Calculated properties

[MACE-MPA-0 (machine-learned potential)] RbInO2 (space group R3m) (remark: without LO-TO splitting): maximum zone-center phonon frequency (no LO-TO splitting) = 431 cm⁻¹
[SevenNet-0+D3(BJ) (machine-learned potential)] BaSnSeO6 (space group P312): E_form = -1.68 eV atom⁻¹
[MS0] AuGa (space group P21/m): N(E) within ~0.2 eV of E_F = 0.258 states/eV per atom, mean Fermi velocity ⟨v_F⟩ = 9.485 10⁵ m/s
[PBEsol] B1 BaTe, at 0.5 GPa: orientation-averaged phonon thermal conductivity at 300 K = 8.899 W/m-K, mean κ_lat of the monoisotopic crystal at T = 300 K = 9.150 W/m-K